Computed values

DFT (PBEsol) run on Ga4Co6FeMn (space group Cmmm), 1 + 1 superlattice finished: formation enthalpy = -0.23 eV per atom
DFT (PBEsol) run on BaPt2Ag2Au (space group Cccm) finished: formation enthalpy = -0.32 eV per atom
PET-OMat-S (machine-learned potential) run on NbMoN2 (space group P63/mmc) finished: formation enthalpy = -0.79 eV per atom
MACE-MPA-0 (machine-learned potential) run on CrTiNa2Se4 (space group P2/m) finished: formation enthalpy = -0.99 eV per atom
MACE-MPA-0 (machine-learned potential) run on MnNbCo4 (space group F-43m), 1 + 1 superlattice finished: formation enthalpy = -0.10 eV per atom
DFT (PBEsol) run on V2RuPt (space group Pmmm), 1 + 1 superlattice finished: formation enthalpy = -0.35 eV per atom
WC run on AlMgYLa (space group P4mm) (remark: doubtful: it includes the strain energy of another functional's geometry) finished: formation enthalpy = -0.24 eV per atom
HSE06 hybrid DFT run on SnCu5 (space group R32) finished: formation enthalpy = -0.02 eV per atom
vdW-DF2 run on SrLiCuO2 (space group P-4m2), 2 + 2 superlattice finished: formation enthalpy = -2.08 eV per atom
r2SCAN meta-GGA run on MnTaO2F4 (space group P4/mmm), 1 + 1 superlattice finished: formation enthalpy = -2.83 eV per atom
r2SCAN meta-GGA run on YLuAg2Te4 (space group P-3m1), 2 + 2 superlattice finished: formation enthalpy = -1.05 eV per atom
AM05 run on Zn2SrBaSi2 (space group P4mm) (remark: doubtful: it includes the strain energy of another functional's geometry) finished: formation enthalpy = -0.40 eV per atom
AM05 run on Zn6PtNi (space group P4/nmm), 2 + 2 superlattice (remark: doubtful: it includes the strain energy of another functional's geometry) finished: formation enthalpy = -0.28 eV per atom
vdW-DF2 run on MnW2Ti (space group P4/nmm) (remark: doubtful: it includes the strain energy of another functional's geometry) finished: formation enthalpy = -0.05 eV per atom
OFR2 run on L12 Zn3Ti (space group Pm-3m) (remark: doubtful: it includes the strain energy of another functional's geometry) finished: formation enthalpy = -0.20 eV per atom
DFT (PBEsol) run on Sn2Co2Cu2AuAg (space group Pmmm), 1 + 1 superlattice finished: formation enthalpy = 0.08 eV per atom
mBEEF run on CuAg (space group R-3m) (remark: doubtful: it includes the strain energy of another functional's geometry) finished: formation enthalpy = 0.12 eV per atom
optB88-vdW run on NbTaS4 (space group P3m1), 2 + 2 superlattice (remark: doubtful: it includes the strain energy of another functional's geometry) finished: formation enthalpy = -1.28 eV per atom
PET-OMat-S (machine-learned potential) run on AlCo2 (space group Fd-3m) finished: formation enthalpy = -0.15 eV per atom
HSE06 hybrid DFT run on Y2Pt2NiPdIn2 (space group P3m1), 1 + 1 superlattice (remark: doubtful: it includes the strain energy of another functional's geometry) finished: formation enthalpy = -0.95 eV per atom
r2SCAN meta-GGA run on CoIr2Ta (space group Ama2) finished: formation enthalpy = -0.50 eV per atom
r2SCAN meta-GGA run on KFe2Se2 (space group I4/mmm) (remark: doubtful: it includes the strain energy of another functional's geometry) finished: formation enthalpy = -0.63 eV per atom
MACE-MPA-0 (machine-learned potential) run on NiMoAs2 (space group P63/mmc) finished: formation enthalpy = -0.28 eV per atom
SOGGA run on Ga3Pd2 (space group P-3m1) (remark: doubtful: it includes the strain energy of another functional's geometry) finished: formation enthalpy = -0.57 eV per atom